| formula | case | theory | remark | result |
|---|---|---|---|---|
| bare Ru(0001) surface | bis(ethylcyclopentadienyl)ruthenium adsorbed on a full inhibitor layer of pinacolborane (bound by HBpin → BC6H12O2* + ½ H2; 2.5 per nm²), 10 Pa gas pressure, 1.57 nm² cell | transition-state theory on r2SCAN+rVV10 | not checked against measurements; with estimated vibrations | log10 of the equilibrium fractional coverage by the intact molecule, ignoring reactions (250 °C) -8.9 |
| amorphous HfO2 with 6.7 OH per nm² | reaction O-[C3H9Si]* + ZrCp(NMe2)3 → O-Zr(C5H5)(NMe2)2* + [C3H9Si]NMe2 (ZrCp(NMe2)3 = (cyclopentadienyl)tris(dimethylamido)zirconium) at a full inhibitor layer of (dimethylamino)trimethylsilane (bound by SiMe3(NMe2) + H* → SiC3H9* + C2H7N; 2.5 per nm²), less one molecule per cell,, 1.19 nm² cell, gas at 10 Pa | transition-state theory on rev-vdW-DF2//r2SCAN+rVV10 | not checked against measurements; from a constrained structure, not a true saddle; one patch of a glass that a learned potential made; with estimated vibrations | log10 of the rate constant of the reaction from the adsorbed state in s⁻¹ (250 °C) -8.7 |
| bare Co(0001) surface | reaction Co(CO)3(NO) → Co(CO)2(NO)* + CO*, surface cell area 0.84 nm² | rev-vdW-DF2//r2SCAN+rVV10 | r2SCAN+rVV10 missed its lab check on barriers | activation barrier (from the adsorbed state) 0.08 eV; transition-state energy (relative to the separated reactants) -2.48 eV |
| OH-terminated amorphous Ta2O5 (4.7 OH nm⁻²) | reaction [C4H10O3P]* + Ru(tmm)(CO)3 → [C4H10O3P]Ru(tmm)(CO)2* + CO (Ru(tmm)(CO)3 = tricarbonyl(trimethylenemethane)ruthenium) at a full inhibitor layer of butylphosphonic acid (bound by BuPO3H2 + OH* → PC4H10O3* + H2O; 4.7 per nm²), less one molecule per cell,, surface cell area 1.27 nm² | optB88-vdW//r2SCAN+rVV10 | not checked against measurements; one patch of a glass that a learned potential made; the reference layer relaxed to a lower form; the slab has a lower form | reaction energy (from the separated reactants to the adsorbed products) 1.24 eV |
| wurtzite CoO(0001) with 5.7 bridging OH per nm² (a model of native cobalt oxide) | reaction Ru(acac)2(CO)2 → Ru(acac)(CO)2* + acac* (Ru(acac)2(CO)2 = bis(acetylacetonato)dicarbonylruthenium), surface cell area 1.40 nm² | r2SCAN+rVV10 | this method missed its lab check on barriers; a lower path may exist; a lower, reacted state exists | activation barrier (from the adsorbed state) 1.11 eV |
| TiN(100) (clean surface) | reaction [C5HF6O2]* + MoO2Cl2 → Cl* + [C5HF6O2]MoO2Cl* at a full inhibitor layer of hexafluoroacetylacetone (enol) (bound by Hhfac → C5HO2F6* + ½ H2; 2.8 per nm²), less one molecule per cell,, 10 Pa gas pressure, 1.78 nm² cell | transition-state theory on rev-vdW-DF2//r2SCAN+rVV10 | not checked against measurements; from a constrained structure, not a true saddle; its electronic state is in doubt; no saddle was found; with estimated vibrations | log10 of the reaction probability per collision (400 °C) 0.0 |
| OH-terminated amorphous SiO2 (4.1 OH nm⁻²) | reaction O-[C6H15Si]* + HfCl4 → O-HfCl3* + [C6H15Si]Cl at a full inhibitor layer of (tert-butyl)(dimethylamino)dimethylsilane (bound by SiMe2(tBu)(NMe2) + H* → SiC6H15* + C2H7N; 2.1 per nm²), 10 Pa gas pressure, 1.45 nm² cell | transition-state theory on ωB97M-V//r2SCAN+rVV10 | not checked against measurements; one patch of a glass that a learned potential made; the slab has a lower form; with estimated vibrations | log10 of the net rate per site in s⁻¹, ignoring competing reactions (150 °C) -16.3; log10 of the net rate per site in s⁻¹, ignoring competing reactions (250 °C) -13.3; log10 of the net rate per site in s⁻¹, ignoring competing reactions (350 °C) -11.3 |
| hydroxylated monoclinic ZrO2(-111), with 4.5 bridging OH per nm², carrying the product of O-H* + Ru(cymene)(chd) → O-Ru(cymene)(chd·H)* | reaction Ru(cymene)(chd·H)* + H2 → Ru(chd·H)(H2)* + cymene (with the co-reactant's H-H bond parted), 1.33 nm² cell | ωB97M-V//r2SCAN+rVV10 | not checked against measurements; a higher saddle may lie on the way; a lower path may exist; the saddle covers only part of the step | activation barrier (from the adsorbed state) 0.92 eV; transition-state energy (relative to the separated reactants) 0.77 eV |
| bare Pt(111) surface | reaction [C5H4N]* + MoO2Cl2 → Cl* + [C5H4N]MoO2Cl* at a full inhibitor layer of pyridine (bound by pyridine → C5H4N* + ½ H2; 4.2 per nm²), 10 Pa gas pressure, 1.67 nm² cell | transition-state theory on optB88-vdW//r2SCAN+rVV10 | not checked against measurements; an unconfirmed saddle; the adsorbed precursor is ionized, so this holds only at about one per cell; the product can fall back, so it assumes a further step that takes 1 s; with estimated vibrations | log10 of the net rate per site in s⁻¹, ignoring competing reactions (250 °C) -18.0; log10 of the net rate per site in s⁻¹, ignoring competing reactions (400 °C) -16.9; log10 of the net rate per site in s⁻¹, ignoring competing reactions (550 °C) -16.2 |
| Si(100)-(2×1), with one H on each dimer atom, carrying the product of Ru(chd)(CO)3 → Ru(chd)(CO)2* + CO | reaction RuH(chd)(CO)2* + H2 → RuH(chd)(CO)(H2)* + CO, surface cell area 1.18 nm² | r2SCAN+rVV10 | not checked against measurements; an unconfirmed saddle; other bonds change too; the saddle may be that of another motion | activation barrier (from the adsorbed state) 1.78 eV; transition-state energy (relative to the separated reactants) 1.72 eV |
| bare W(110) | H2O adsorbed on a full inhibitor layer of trimethylamine (bound by NMe3 → C3H8N* + ½ H2; 3.4 per nm²), 1.48 nm² cell | optB88-vdW//r2SCAN+rVV10 | r2SCAN+rVV10 missed its lab check on layers' densities and losses | molecular adsorption energy (negative if bound) -0.23 eV |
| rutile SnO2(110) with 4.7 nm⁻² terminal OH and 4.7 nm⁻² bridging OH | reaction O-H* + Ru(EtCp)2 → O-Ru(EtCp)* + EtCpH (Ru(EtCp)2 = bis(ethylcyclopentadienyl)ruthenium) at a full inhibitor layer of (dimethylamino)trimethylsilane (bound by SiMe3(NMe2) + H* → SiC3H9* + C2H7N; 2.3 per nm²), less one molecule per cell,, surface cell area 1.29 nm² | optB88-vdW//r2SCAN+rVV10 | not checked against measurements; sensitive to the slab's thickness | reaction energy (from the separated reactants to the adsorbed products) -0.05 eV; reaction energy (from the separated reactants to the separated products) 1.66 eV |
| amorphous Si3N4 with surface densities of 4.3 NH2 and 4.3 NH per nm² | Mo(C6H6)2 adsorbed on a full inhibitor layer of acetylacetone (enol) (bound by Hacac + NH2* → C5H7O2* + NH3; 3.4 per nm²), surface cell area 1.16 nm² | optB88-vdW//r2SCAN+rVV10 | not checked against measurements; a structure isn't fully relaxed; one patch of a glass that a learned potential made; the slab has a lower form | molecular adsorption energy (negative if bound) -0.77 eV |
| unpassivated (010)-oriented NiSi (Pnma axes, with b the smallest lattice constant) | reaction Ru(EtCp)2 → Ru(EtCp)* + EtCp* (Ru(EtCp)2 = bis(ethylcyclopentadienyl)ruthenium) at a full inhibitor layer of butanethiol (bound by BuSH → C4H9S* + H*; 4.4 per nm²), less one molecule per cell,, 10 Pa gas pressure, 1.13 nm² cell | transition-state theory on rev-vdW-DF2//r2SCAN+rVV10 | not checked against measurements; from a constrained structure, not a true saddle; the reference layer relaxed to a lower form; the slab has a lower form; with estimated vibrations | log10 of the rate constant of the reaction from the adsorbed state in s⁻¹ (250 °C) -28.9 |
| bare Cu(111) surface | tetrakis(dimethylamido)hafnium adsorbed on a full inhibitor layer of butyltrihydroxysilane (bound by Si(nBu)(OH)3 → SiC4H11O3* + ½ H2; 5.4 per nm²), surface cell area 1.48 nm² | r2SCAN+rVV10 | not checked against measurements; the reference layer relaxed to a lower form | molecular adsorption energy (negative if bound) -0.55 eV |
| amorphous WO3 with 4.1 OH per nm² (a model of tungsten's native oxide), carrying the product of O-H* + Ru(EtCp)(NC4H4) → O-Ru(EtCp)* + pyrrole | reaction Ru(EtCp)* + H2 → RuH(EtCp)* + H* (with that H on an atom that held the fragment), 1.46 nm² cell | optB88-vdW//r2SCAN+rVV10 | not checked against measurements; one patch of a glass that a learned potential made; the reference surface relaxed to a lower form | transition-state energy (relative to the separated reactants) 0.94 eV; reaction energy (from the separated reactants to the adsorbed products) 0.45 eV |